Ba2LaMoO6 in C2/m, No. 12 by r²SCAN+U → bulk modulus 128 GPa
HfAlB4 in P6/mmm by DFT (r2SCAN) → bulk modulus 219 GPa